DFT results

TM gives the neutral point defect Oᵢ in ordered Ge₁.₅Si₃.₅C (space group P3m1, trigonal) (36-atom cell) (remark: doubtful: the cells may differ in a second way, such as a distortion that only some of them made, so their differences needn't come from the stated change) an average DOS within approximately ±0.4 eV of the Fermi level of 0.104 states/eV per atom.
MS0 gives the point defect C_{N} (site 3 of 6) in W₂TaN₃ (space group P3m1, trigonal) (1 in 24) an average DOS within approximately ±0.4 eV of the Fermi level of 0.573 states/eV per atom.
PBEsol gives Sr3Zn8Ga3 (space group C2/m) an average DOS within approximately ±0.4 eV of the Fermi level of 0.417 states/eV per atom.
r2SCAN gives the neutral point defect Oᵢ in Os₂Ba₆N₆O (space group R3̄, rhombohedral) (30-atom cell) an average DOS within approximately ±0.4 eV of the Fermi level of 0.334 states/eV per atom and a maximum local spin moment of 0.422 Bohr magnetons.